[r2SCAN+rVV10] Bi2NiY5 [No. 62]: formation energy per atom = -0.7 eV/atom
[r2SCAN+rVV10] Zn2TlCsCl8 [No. 148]: formation energy per atom = -1.4 eV/atom
[r2SCAN] MoGdB4 [No. 55]: formation energy per atom = -0.6 eV/atom
[r2SCAN] MgPd4Pt4 [I4/mmm]: formation energy per atom = -0.3 eV/atom
[r2SCAN+rVV10] C4H16Cl6N2Sn [No. 58]: formation energy per atom = -0.6 eV/atom
[r2SCAN+rVV10] Pu2PaRb2Se6 [No. 12]: formation energy per atom = -1.8 eV/atom
[r2SCAN] Ni2YSrAs2 [No. 164]: formation energy per atom = -1.0 eV/atom
[r2SCAN] Al2Ni6Gd3 [No. 229]: formation energy per atom = -0.5 eV/atom